Simulation summary

We ran PET-OMat-S (machine-learned potential) on CsHgAs3O6 (R3) and found that its volume per atom is 21.7 A^3/atom.

We ran PBE on ordered Sr$_{2}$AlTa$_{0.5}$Nb$_{0.5}$O$_{6}$ (I4/mmm) and found that its isotropic shear modulus μ (Hill approximation) is 108.0 GPa, its VRH-averaged elastic modulus E is 265.9 GPa, its elastic constant C$_{11}$ is 326.3 GPa, its elastic constant C$_{12}$ is 100.6 GPa and its elastic constant C$_{13}$ is 95.22 GPa.

When SnMoS4 (P-6m2) (-2% biaxial strain in the (0001) plane) is calculated with B3LYP, the calculated band gap is 1.25 eV.

We ran PBEsol on GaAl3As4 (P-3m1) (-2.4% biaxial strain in the (11-20) plane) and found that its lattice constant a is 3.705 Å, its lattice parameter c is 11.80 Å, its density is 5.203 g/cm3, its avg. NN distance r$_{NN}$ is 2.585 Å, its smallest first-neighbour distance of arsenic is 2.576 Å and its longest As–neighbour distance in the first coordination sphere is 2.679 Å.

We ran LDA on strontium zirconium tin oxide (Sr$_{2}$ZrSnO$_{6}$) (P4/mcc) (remark: doubtful) and found that its harmonic mean of the directional hole effective masses is 2.354 m₀.

We ran MACE-MPA-0 (machine-learned potential) on MnVPAs (P3m1) and found that its volume per atom is 13.8 A^3/atom.

When the Fe-Co-Ni compound FeCoNi$_{2}$ (Pmm2) is calculated with PBEsol, the volume per atom is 10.6 A^3/atom.

We ran PBEsol on Zn$_{4}$ZrP$_{2}$As$_{2}$ (P4/mmm) and found that its DOS near E$_{F}$ (about ±0.2 eV) is 0.181 states/eV per atom.